We ran GGA-PBEsol on Ta4VC2N3 in P3m1 and found that its electronic density of states near the Fermi level (within about 0.2 eV) is 0.481 states/eV per atom, its Hill shear modulus is 215.3 GPa, its Hill Young's modulus E_H is 530.8 GPa, its c11 is 611.0 GPa, its c12 is 197.3 GPa and its c13 is 132.8 GPa.
When Cu2HgGeTe2SSe in Cm is calculated with r²SCAN, the electronic density of states near the Fermi level (within about 0.2 eV) is 0.062 states/eV per atom.
We ran HISS on AlRu4Ta in F-43m and found that its electronic density of states near the Fermi level (within about 0.2 eV) is 0.777 states/eV per atom.
When MgPd5Al4 in P4/mmm is calculated with r2SCAN+rVV10, the electronic density of states near the Fermi level (within about 0.2 eV) is 0.319 states/eV per atom.
When Zr2Te in P-3m1 is calculated with SCAN, the electronic density of states near the Fermi level (within about 0.2 eV) is 0.429 states/eV per atom and the average Fermi velocity is 2.228 10⁵ m/s.
We ran GGA-PBEsol on Ta3Nb5Au2 in Amm2 (at 4 GPa) and found that its electronic density of states near the Fermi level (within about 0.2 eV) is 0.891 states/eV per atom.
When InMgRbSr in F-43m is calculated with r²SCAN, the electronic density of states near the Fermi level (within about 0.2 eV) is 0.922 states/eV per atom, the average Fermi velocity is 4.376 10⁵ m/s, the polarization-averaged intraband plasma energy is 3.743 eV and the ⟨ρλ⟩ (orientational average) is 17.84 10⁻¹⁶ Ω m².
We ran optB88-vdW on Al2Ga3N4P in R3m (+1% isotropic strain within the (10-10) plane) and found that its electronic density of states near the Fermi level (within about 0.2 eV) is 0.061 states/eV per atom.
When TiIrGeSi in P4mm (on the lattice of RuIrGeSi) is calculated with GGA-PBEsol, the electronic density of states near the Fermi level (within about 0.2 eV) is 0.539 states/eV per atom, the average Fermi velocity is 3.800 10⁵ m/s, the polarization-averaged intraband plasma energy is 4.720 eV, the bare in-plane plasma frequency ω_p,ab is 4.919 eV, the Drude ħω_p (c-axis component) is 4.295 eV and the ⟨ρλ⟩ (orientational average) is 12.19 10⁻¹⁶ Ω m².
We ran AM05 on Ag2BaMgSi in I-4m2 and found that its electronic density of states near the Fermi level (within about 0.2 eV) is 0.411 states/eV per atom.
When Ca3Cu2Mg in P4/mmm (+1% (100) biaxial strain, out-of-plane dimension fixed) is calculated with r²SCAN, the electronic density of states near the Fermi level (within about 0.2 eV) is 0.793 states/eV per atom.
We ran mBEEF on MgScIrPt in F-43m (remark: doubtful) and found that its electronic density of states near the Fermi level (within about 0.2 eV) is 0.305 states/eV per atom.